Compound, System, Functional, Remark, Result
α-quartz silicon(IV) oxide, "C substituting for O, spin magnetic moments of 2 and 1 μB in charge states 0 and -1, respectively", HISS + one-dimensional multiphonon theory with HSE06 coupling, "from an extrapolated curve; depends on where the coupling is taken; such values missed their lab check badly, and real capture can be far faster", "direct non-radiative multiphonon capture cross-section for electrons at 300 K, defect initially in charge state 0 1.2e-19 cm²"
bare amorphous Al2O3, "Al atom (in C2H6Al; bonded to 2 C, and to 2 O of the surface) of reacted AlMe2Cl (split into C2H6Al (on Al and O) and Cl (on Al)), coverage 0.90 per nm²", r2SCAN ΔSCF on r2SCAN+rVV10 geometries, "its lab check passed, but had no case like this; one small patch, and a learned potential made the glass; other products may be lower", "Al 2p3/2 core-level shift with respect to the substrate line 0.01 eV; initial-state Al 2p3/2 chemical shift referenced to the substrate signal -0.08 eV; Al 2p3/2 XPS shift due to final-state effects, measured from the substrate's own peak 0.09 eV"
the reaction CHCCHC(C)CHC* → CCHC(C)CHC* + CH* on Ru(10-11), -, harmonic transition-state theory on rev-vdW-DF2, this method missed its lab check on barriers, log10 k_fwd (s⁻¹) at 200 °C 6.3; log10 k_fwd (s⁻¹) at 300 °C 7.5; log10 k_fwd (s⁻¹) at 400 °C 8.3; base-10 logarithm of the per-site reverse rate constant in s⁻¹ at 300 °C and unit coverages -1.5
chlorine-covered silicon (111) surface, "reaction SiH4(g) + Cl* → H* + SiH3Cl(g) (exchange with a surface group; the two bonds swap partners) at a surface Si atom, cell cross-section 1.15 nm² parallel to the surface", HSE06-D3(BJ)//r2SCAN+rVV10 with a ωB97M-V cluster correction, not checked against measurements, Ea (relative to the adsorbed state) 2.22 eV; transition-state energy relative to the separated reactants 2.06 eV; reverse barrier height with respect to the products in their adsorbed state 2.35 eV; overall energy barrier including desorption (largest rise from any state to a later one) 2.22 eV